{"compound": "Li16Ta15NbO48", "space_group": "Cm", "system": "(010) surface", "method": "r²SCAN", "remark": "perhaps lowered by a distortion", "surface energy per unit area [J/m2]": 0.91}
{"compound": "Ca3Be2Si4", "space_group": "C2/m", "method": "r²SCAN", "cell volume per atom [Å^3/atom]": 19.4}
{"compound": "Rh3SnB", "space_group": "P4/mbm", "method": "r²SCAN", "elastic shear modulus [GPa]": 74, "Young's modulus E [GPa]": 198}
{"compound": "C1b MnPtSn", "system": "neutral Mn vacancy", "method": "r2SCAN with the RPA's correction", "formation energy of a neutral Mn vacancy including the random phase approximation correction [eV]": 2.00}
{"compound": "AgInMg₂Se₄", "space_group": "No. 8", "system": "(1 1 1̄) surface", "method": "r2SCAN+rVV10", "surface energy per unit area [J/m2]": 0.50}
{"compound": "Ba₂O₇Sb₂", "space_group": "No. 2", "method": "derived from HSE06, and from the study of self-trapping (r2SCAN, with the carrier's self-interaction removed)", "calculated Eg − STH level depth [eV]": 0.97}
{"compound": "HfN₂Ti", "space_group": "No. 166", "system": "dilute-limit Zn incorporation", "method": "r²SCAN", "enthalpy of solution of Zn substituting for Hf [eV]": 1.20, "solution energy of Zn on the Hf site at saturation [eV]": 1.20, "volume change per Zn atom substituting for Hf [Å^3]": -2.7}
{"compound": "Ga₃IrSr", "space_group": "No. 63", "system": "(1 1 1) surface", "method": "r²SCAN", "E_vac − EF [eV]": 2.69}